HSE06 predicts that orthorhombic MoZnPoO<sub>6</sub> (P2<sub>1</sub>2<sub>1</sub>2) has an average volume per atom of 14 Å³ per atom.
r2SCAN+rVV10 predicts that monoclinic CdLi<sub>4</sub>Ge<sub>2</sub>TeSe<sub>6</sub> (Cc) has an average volume per atom of 25 Å³ per atom.
r2SCAN gives orthorhombic BaGe<sub>2</sub>O<sub>5</sub> (Cmce) an average volume per atom of 12 Å³ per atom.
r2SCAN predicts that monoclinic AlCoAc (C2/m) has an average volume per atom of 23 Å³ per atom.
HSE06+D3 predicts that monoclinic GaCs<sub>2</sub>AsS (C2/m) has an average volume per atom of 32 Å³ per atom.
r2SCAN gives hexagonal ScB<sub>3</sub>O<sub>6</sub> (P6<sub>3</sub>/m) an average volume per atom of 13 Å³ per atom.
r2SCAN+rVV10 gives triclinic Rh<sub>2</sub>Ge<sub>3</sub>Te<sub>3</sub> (P1) an average volume per atom of 22 Å³ per atom.
r2SCAN gives monoclinic Pd<sub>5</sub>CoTe<sub>4</sub> (C2) an average volume per atom of 21 Å³ per atom.